Computed values

formula; space group; functional; absorption of a small sphere in water (400 to 700 nm) [μm²/μm³]; absorption of a small sphere in water (700 to 1350 nm) [μm²/μm³]
Ca2NiSn3; Fmmm; r²SCAN; 16; 7.5